Calculated properties

With HSE06 hybrid DFT, we obtain for LuSc3S4F4 [I4mm] (+0.75% biaxial strain in the (110) plane) a theoretical Eg^dir of 1.687 eV, an E_strain of 0.885 meV per atom and an avg. in-plane stress (+ = tension) of 1.306 GPa.
With r2SCAN+D3(BJ)-ATM, we obtain for Nb4TeSe [Imma] an E_f of -0.49 eV/atom.
Calculations on Cu2As [P4/nmm] with LDA (VWN) yield an average DOS within approximately ±0.2 eV of the Fermi level of 0.354 states/eV per atom.
With DFT-LDA, we obtain for NaMoTl2F6 [Fm-3m] a magnetization M of 0.30 Bohr magnetons per atom.
With r2SCAN meta-GGA, we obtain for TiPd7 [I4/mmm] (+2.4% biaxial strain in the (100) plane) a c of 15.98 Å, a density ρ of 10.91 g cm⁻³, an average nearest-neighbor distance of 2.710 Å, a shortest center-to-vertex distance in the Ti coordination polyhedron of 2.685 Å, a longest Ti–X distance (X = first-shell neighbor) of 2.786 Å and a strain component in the direction normal to (100) of -3.190 %.
With DFT (PBEsol), we obtain for CuIr3 [Cmmm] (remark: without LO-TO splitting) a highest optical phonon frequency at Γ of 220 cm^-1.
With DFT-LDA, we obtain for ZrTiTe4 [P2/m] (remark: doubtful) an average DOS within approximately ±0.2 eV of the Fermi level of 0.346 states/eV per atom.
With HISS, we obtain for Cs2CrF5 [P4/mmm] a V/N of 21.8 Å3/atom.